[r²SCAN+DMFT at 600 K with a fixed double counting] ZrNi5 in P6/mmm, double counting: fixed, kelvin: 600, wavelength: 633: paramagnet's gap in DMFT's optics = 0.0 eV, reflectance at 633 nm by DMFT = 65 %, absorption coefficient at 633 nm by DMFT = 81.8 per μm, weight of the conductivity under 0.5 eV by DMFT, as a share of the bands' = 85 %, solar absorptance of a metal's flat surface by DMFT = 35 %, daylight transmittance of a metal's 10 nm film by DMFT = 23 % [experimental value: ZrNi5 (AuBe5 type, F-43m): band gap = 0 eV (a metal, no gap)]